Al2O3 on the As-terminated GaAs(001) surface, As atom (bonded to 1 As at 2.52 Å and 2 Ga at 2.52 to 2.55 Å; 1.5 Å from the defect's centre; 0.8 Å into the GaAs from the interface) at an As dangling bond (backed by two Ga) with added Cl (charge 0; 0.5 Å into the GaAs from the interface) in a stack; HSE06 ΔSCF (remark: atoms' shifts narrowly missed their lab check; one small model of the interface; the passivant doesn't stay bonded at the defect; the defect has rebonded away from its first site); EB(As 3d) − ⟨EB⟩(As 3d inside defect-free GaAs) 0.25 eV
silanol-terminated SiO2(101) in the α-cristobalite structure, αOH = 4.9 OH/nm² (single silanols only), reaction O-Mn(iPr-amd)* + H2O + H2O → O-Mn(OH)* + HiPr-amd + H2O (co-reactant's ligand exchange; following O-H* + Mn(iPr-amd)2 → O-Mn(iPr-amd)* + HiPr-amd; the grafted Mn is bonded to one O and one OH of the surface; iPr-amd = N,N'-diisopropylacetamidinato), lateral cell area of 1.63 nm²; r2SCAN+rVV10; ZPE shift of the forward reaction barrier, from the adsorbed state -0.16 eV; ΔZPE of the transition state relative to the separated reactants 0.04 eV; zero-point correction to the co-adsorption energy of both molecules before reaction 0.20 eV; ZPE contribution to the overall reaction energy, with reactants and products both at infinite separation 0.11 eV
H3O⁺-mediated Al–P bond hydrolysis in Al(OH)2(H2O)–PH2 (AlP cluster model) in aqueous solution, hydrolysis reaction, 3 additional explicit waters, etchant concentration 1 mol/L; PBE0-D3(BJ)/SMD//B3LYP-D4 (remark: this method missed its lab check; the change with temperature is unreliable; the metal has fewer neighbors than in many solids, so may react far more easily than its film; the metal may hold too few waters; ωB97M-V's barriers on metals are below measured ones); log10(k_Eyring/s⁻¹) per bond at 80 °C with 1 mol/L etchant 8.2; log10(k_Eyring/s⁻¹) per bond at 160 °C with 1 mol/L etchant 7.8
m-zirconia, Cl on the O site adjacent to N on the O site, charge +1, spin 1/2, on the O site with 3 Zr at a mean 2.09 Å and the O site with 3 Zr at a mean 2.09 Å, about C1 symmetry, nucleus: Zr with 6 O at 2.06 to 2.30 Å and 1 N at 2.16 Å, 2.16 Å from the atom with the most spin; HSE06 (remark: this charge is never the stable one); quadrupolar coupling constant of ⁹¹Zr -23.7 MHz; EFG asymmetry parameter η 0.51; atomic spin population (Voronoi partitioning) 0.007 electrons; Ns↑ − Ns↓ in the atom's PAW sphere -0.002 electrons; d contribution to the site's PAW-sphere spin magnetisation -0.001 electrons; atomic f spin population ρf (PAW sphere) 0.001 electrons
amorphous In-Ga-Zn oxide (In:Ga:Zn = 1:2:1), 99 O atoms, defect-free, quenched sample 5; r²SCAN (remark: not checked against measurements; a learned potential made the glass); initial-state ΔBE(O 1s), avg. of the 13 atoms bonded to 2 Ga + 1 Zn vs. avg. of all O -0.09 eV; initial-state ΔBE(O 1s), avg. of the 4 atoms bonded to 2 Ga + 2 Zn vs. avg. of all O 0.12 eV; average initial-state O 1s binding energy shift of the 7 atoms coordinated by 3 Ga, relative to the average over all O atoms 0.54 eV; initial-state ΔBE(O 1s), avg. of the 3 atoms bonded to 1 Ga + 3 Zn vs. avg. of all O 0.51 eV; initial-state ΔBE(O 1s), avg. of the 8 atoms bonded to 2 In + 1 Ga vs. avg. of all O -0.21 eV; initial-state ΔBE(O 1s), avg. of the 4 atoms bonded to 2 In + 2 Ga vs. avg. of all O 0.31 eV
thermal ALD of CuAl2 on Al/Cu-terminated θ-CuAl2(101) from Cu(P(CH3)3)Cp, then Al(CH3)3, then H2, doses: 10 Pa for 2 s then 100 Pa for 10 s then 100 Pa for 10 s, with 5 s purges; a mean-field microkinetic model on r2SCAN+rVV10//rev-vdW-DF2 (worse than guessing on published processes) (remark: this model missed its lab check; the precursor already loosens a ligand as it lands; the model has no sink for the precursor's carbon, so any that stays limits growth; saturation is unsure, as dense layers rebuild the surface; growth, off the film's composition, with solid C favoured; the amount may depend on the film's assumed reach; the co-reactant alone keeps depositing its own metal); net growth per cycle (GPC) of Al at 200 °C 10 atoms/nm²; net growth per cycle (GPC) of Cu at 200 °C 12 atoms/nm²
amorphous SiO2 film with TaN(001) top and bottom electrodes and 4.0 × 10¹⁴ cm⁻² of extra oxygen, added O atom (bonded to 5 Ta at 2.18 to 2.59 Å; in the electrode's outer plane) at O on N's site (in the electrode's outer plane) in a stack; r2SCAN ΔSCF (remark: atoms' shifts narrowly missed their lab check; one small model of the interface; the shift's zero is unsure by a few tenths of an eV); ΔBE(O 1s) vs. the defect-free a-SiO2 average at 3–5.5 Å from the metal -1.33 eV
amorphous SiO2 containing one OH for every six silicon atoms (simulated as Si36O75H6), reaction Si-OH + CH3OH → Si-OCH3 + H2O of one molecule with one Si-OH bond, one typical bond, r(Si–O) = 1.61 Å, CN(attacked Si) = 4 O, CN(leaving O) = 1 H + 1 Si, θ at O = 127° relative to the bond; PBE0-D3(BJ) on r2SCAN+rVV10 geometries (remark: barely checked against measurements; the glass is a bond-switching model; probably about 0.2 eV too low, to judge by coupled cluster on molecules; the highest of 2 saddles; a higher saddle may lie on the way); ΔE‡ (relative to the separated gas molecule and glass) 1.09 eV; Ea (from the molecule's lowest state next to the bond) 1.54 eV